First-principles data

Within r2SCAN+rVV10, caesium antimony iodide in P6_3/mmc is found to have a mean Bader effective charge QB of Cs of 0.85 e, a mean Bader effective charge QB of Sb of 1.04 e and a mean Bader effective charge QB of I of -0.51 e. Within r2SCAN+rVV10, NPtSbSr2 in P4/mmm is found to have a mean Bader effective charge QB of Sr of 1.43 e, a mean Bader effective charge QB of Pt of -0.15 e, a mean Bader effective charge QB of Sb of -1.48 e and a mean Bader effective charge QB of N of -1.24 e. Within DFT (r2SCAN), Ag2CaO6Se2 in C2/m is found to have a mean Bader effective charge QB of Ag of 0.69 e, a mean Bader effective charge QB of Ca of 1.66 e, a mean Bader effective charge QB of Se of 1.96 e and a mean Bader effective charge QB of O of -1.16 e. Sb8Ti5 in I4_122 was studied in DFT (r2SCAN), where its mean Bader effective charge QB of Ti equals 1.25 e and its mean Bader effective charge QB of Sb equals -0.78 e. Na3PSb2Sr3 in P-62m was studied in r2SCAN+rVV10, where its mean Bader effective charge QB of Na equals 0.77 e, its mean Bader effective charge QB of Sr equals 1.38 e, its mean Bader effective charge QB of Sb equals -2.12 e and its mean Bader effective charge QB of P equals -2.20 e. LaLi3Se6Y2 in C2/m was studied in DFT (r2SCAN), where its mean Bader effective charge QB of Li equals 0.91 e, its mean Bader effective charge QB of La equals 1.84 e, its mean Bader effective charge QB of Y equals 1.96 e and its mean Bader effective charge QB of Se equals -1.42 e. Within DFT (r2SCAN), NaRaScSi2O7 in P21/m is found to have a mean Bader effective charge QB of Na of 0.90 e, a mean Bader effective charge QB of Ra of 1.66 e, a mean Bader effective charge QB of Sc of 2.18 e, a mean Bader effective charge QB of Si of 3.31 e and a mean Bader effective charge QB of O of -1.62 e. Co3Rh in Pmm2 was studied in DFT (r2SCAN), where its mean Bader effective charge QB of Co equals 0.16 e and its mean Bader effective charge QB of Rh equals -0.49 e. Ca2CdN2 in I4/mmm was studied in DFT (r2SCAN), where its mean Bader effective charge QB of Ca equals 1.46 e, its mean Bader effective charge QB of Cd equals 0.46 e and its mean Bader effective charge QB of N equals -1.69 e. Within DFT (r2SCAN), Al3AuCe in I4mm is found to have a mean Bader effective charge QB of Ce of 1.43 e, a mean Bader effective charge QB of Au of -3.15 e and a mean Bader effective charge QB of Al of 0.57 e. Sc3Ga2 in P4/mbm was studied in DFT (r2SCAN), where its mean Bader effective charge QB of Sc equals 1.28 e and its mean Bader effective charge QB of Ga equals -1.93 e. Within DFT (r2SCAN), La4PtZn3 in P4/mmm is found to have a mean Bader effective charge QB of La of 1.24 e, a mean Bader effective charge QB of Pt of -1.71 e and a mean Bader effective charge QB of Zn of -1.09 e. I8In6Sn in R-3 was studied in r2SCAN+rVV10, where its mean Bader effective charge QB of In equals 0.64 e, its mean Bader effective charge QB of Sn equals 0.95 e and its mean Bader effective charge QB of I equals -0.60 e. Ba6RhPdIn in P312 was studied in DFT (r2SCAN), where its mean Bader effective charge QB of Ba equals 0.96 e, its mean Bader effective charge QB of Rh equals -1.96 e, its mean Bader effective charge QB of Pd equals -1.66 e and its mean Bader effective charge QB of In equals -2.15 e. Cu3Ga5La2 in Ibam was studied in DFT (r2SCAN), where its mean Bader effective charge QB of La equals 1.50 e, its mean Bader effective charge QB of Cu equals -0.52 e and its mean Bader effective charge QB of Ga equals -0.29 e. Within DFT (r2SCAN), Ga16La4Rh3 in P4/mmm is found to have a mean Bader effective charge QB of La of 1.32 e, a mean Bader effective charge QB of Rh of -0.98 e and a mean Bader effective charge QB of Ga of -0.14 e. Au2La3Pt7 in R-3m was studied in DFT (r2SCAN), where its mean Bader effective charge QB of La equals 1.65 e, its mean Bader effective charge QB of Pt equals -0.60 e and its mean Bader effective charge QB of Au equals -0.37 e. Within DFT (r2SCAN), CoFeHf in Imma is found to have a mean Bader effective charge QB of Hf of 1.36 e, a mean Bader effective charge QB of Fe of -0.49 e and a mean Bader effective charge QB of Co of -0.88 e. Al2Cu4TiZn in P4/mmm was studied in DFT (r2SCAN), where its mean Bader effective charge QB of Ti equals 1.31 e, its mean Bader effective charge QB of Cu equals -0.97 e, its mean Bader effective charge QB of Zn equals 0.12 e and its mean Bader effective charge QB of Al equals 1.23 e. F5LaRa in C2/c was studied in DFT (r2SCAN), where its mean Bader effective charge QB of Ra equals 1.78 e, its mean Bader effective charge QB of La equals 2.37 e and its mean Bader effective charge QB of F equals -0.83 e. Within r2SCAN+rVV10, S6ScTa2 in C2/m is found to have a mean Bader effective charge QB of Sc of 1.81 e, a mean Bader effective charge QB of Ta of 2.11 e and a mean Bader effective charge QB of S of -1.00 e. Within DFT (r2SCAN), As6Eu2O11 in P1 is found to have a mean Bader effective charge QB of Eu of 1.75 e, a mean Bader effective charge QB of As of 1.71 e and a mean Bader effective charge QB of O of -1.25 e. Within DFT (r2SCAN), GaSi3Sr2Zn4 in P-4m2 is found to have a mean Bader effective charge QB of Sr of 1.37 e, a mean Bader effective charge QB of Zn of -0.05 e, a mean Bader effective charge QB of Ga of -0.21 e and a mean Bader effective charge QB of Si of -0.78 e. Within DFT (r2SCAN), V4SiC2P in P-6m2 is found to have a mean Bader effective charge QB of V of 1.32 e, a mean Bader effective charge QB of Si of -0.77 e, a mean Bader effective charge QB of C of -1.72 e and a mean Bader effective charge QB of P of -1.06 e.